Task: estimate the GGA-PBE result for the (100) surface of NbVAsP (space group Imm2) (8.3 Å film).
Answer: surface energy γ 2.3 J m⁻²

Task: estimate the MACE-MPA-0 (machine-learned potential) result for TiNbO4(010) surface (space group Pnc2) (9.3-Å-thick slab).
Answer: surface energy γ 0.9 J m⁻²